Calculated properties

r²SCAN predicts that the (111) surface of Ni2MnIn [Fm-3m] has a surface energy γ of 1.7 J/m².
r²SCAN gives ordered Na0.5Li1.5O [P4/nmm, no. 129] a calculated bandgap of 4.9 eV.
r²SCAN+rVV10 gives Cs2SnS3 [C2/m, no. 12] a formation enthalpy of -1.2 eV atom⁻¹.
r²SCAN predicts that an IrCu3(111) slab [I4132, no. 214] (slab: large) has a r²SCAN adsorption energy of H2O of -0.48 eV, a r²SCAN adsorption energy of NH3 of -0.97 eV and a H2O adsorption energy minus NH3 adsorption energy with the r2SCAN meta-GGA functional of 0.50 eV.
r²SCAN gives LiBa2GaO4 [P3221, no. 154] a K_0 of 77 GPa.
G₀W₀@r²SCAN, before the exciton gives Sr16Au2Zr3Ti11O48 [P1, no. 1] a calculated G0W0 band gap without excitonic effects of 2.11 eV.
HSE06, as a correction to r²SCAN+rVV10 predicts that a Na2SrTeI2(010) slab [Ibam, no. 72] (against: InP) has an ionization energy (HSE06) of 5.32 eV and an electron affinity χ calculated with HSE06 of 1.69 eV.
r²SCAN gives a silicon carbide(301) slab [Pnnm, no. 58] a surface energy γ of 2.7 J/m². When SiC (hexagonal, P63mc) is measured, the mean surface energy is 3 J/m².
GGA-PBEsol predicts that fluorite-type cobalt disilicide [Fm-3m, no. 225] has a crystal density of 5.10 g/cm³, an E_hull (compound itself excluded from the hull) of -93 meV/atom and an electronic DOS g(E_F) of 0.33 per eV per atom. In experiments on it, the density is 4.954 g/cm³ (cubic).
r²SCAN predicts that WCrGe [I4/mmm, no. 139] has a K_0 of 168 GPa.
r²SCAN+rVV10 predicts that Ge2ON2 [Cmc21, no. 36] has a formation enthalpy of -0.7 eV atom⁻¹.
r²SCAN predicts that the (110) surface of Cu4SiP11 [P-4] has a surface energy γ of 0.8 J/m².
r²SCAN gives CsSc2Se3 [P-3m1] a G-modulus of 32 GPa and an elastic modulus (E) of 81 GPa.
r²SCAN predicts that orthorhombic scandium molybdate has a self-trapping energy of the hole polaron of 0.62 eV and a position of the hole polaron level relative to the valence band edge of 1.59 eV.
r²SCAN gives Ti3GeSiN6 [P21/m, no. 11] a calculated bandgap of 0.0 eV.
r²SCAN+rVV10 gives Ta4SiTe4 [P4/m] a formation enthalpy of -0.6 eV atom⁻¹.